Calculated properties

At the r2SCAN level, hexagonal ThNiPb (P6<sub>3</sub>mc, No. 186) shows a rigidity modulus of 49 GPa and an E of 126 GPa.
At the r2SCAN+rVV10 level, orthorhombic AlIrSe<sub>3</sub> (Pnma, No. 62) shows a rigidity modulus of 21 GPa and an E of 53 GPa.
According to r2SCAN+U, monoclinic RbNi<sub>2</sub>GaO<sub>6</sub> (C2/m, No. 12) has a rigidity modulus of 35 GPa and an E of 91 GPa.
According to r2SCAN+rVV10, orthorhombic ordered CdTe<sub>0.75</sub>Se<sub>0.25</sub> (Pmm2, No. 25) has a rigidity modulus of 14 GPa and an E of 37 GPa.